At the r2SCAN+U level, the BaNi3V2O8(OH)2 (0001) surface in R-3m, No. 166 (outermost layer half a layer of BaO2, subsurface H, from the bulk band edges) shows an electron affinity (EA) of 2.50 eV.
According to HSE06, the La2Te4O11 (101) surface in C2/c, No. 15 (outermost layer Te, subsurface O, from the bulk band edges) has an electron affinity (EA) of 1.62 eV.